Computed values

With r2SCAN+rVV10, we obtain for orthorhombic SrLuCuTe$_3$ (Cmcm, no. 63) a theoretical density of 6.87 g/cc, a decomposition energy ΔE$_d$ (compound minus competing phases) of -15 meV/atom and a crystal binding energy relative to isolated atoms of 4.39 eV atom⁻¹. Calculations on rhombohedral RhBO$_3$ (R$\bar{3}$c, no. 167) (temperature: 300, grain: 20) with DFT-r2SCAN yield a max. principal κ$_L$ (300 K, BTE, r2SCAN) of 65.60 W/mK, a smallest principal value of the lattice thermal conductivity tensor at 300 K from the Boltzmann transport equation with r²SCAN of 58.11 W/mK, a max-to-min anisotropy ratio of the phonon thermal conductivity at 300 K from r²SCAN BTE calculations of 1.13, a κ$_L$ (avg., isotopically pure, 300 K, r2SCAN-BTE) of 63.41 W/mK, a mean phonon Γ/ω at 300 K (r2SCAN BTE) of 0.6 % and an off-diagonal fraction κ$_{OD}$/κ$_L$ at 300 K (BTE, r2SCAN) of 1 %.